ordered Ge0.5Si0.5O2 (001) in P21/c, 4.7 Å film; HSE06@PBE; electron affinity (EA): 5.55 eV
germanium disulfide in P42/nmc, nanosheet, 4 layers; PBE+D3; electron affinity (EA): 4.57 eV
gallium telluride, nanosheet; r2SCAN; electron affinity (EA): 3.45 eV
AsFPt in P3m1, nanosheet, 2 layers; HSE06@PBE (remark: doubtful); electron affinity (EA): 4.16 eV
ordered Sn0.5Ge0.25Si0.25 (11-20) in P3m1, 8.6 Å film, hydrogen-capped; PBE; electron affinity (EA): 3.68 eV
SnGeO4 in P2/c, (001) surface, 5.1 Å film; HSE06; electron affinity (EA): 5.50 eV
alpha-cristobalite silica (001) in P41212, 8.8 Å film; HSE06; electron affinity (EA): 4.02 eV; vs measured: SiO2 (amorphous): electron affinity 0.9 eV (298 K)
ordered In0.6Ga0.2Al0.2P (010) in Imm2, 8.1 Å film; rev-vdW-DF2; electron affinity (EA): 4.31 eV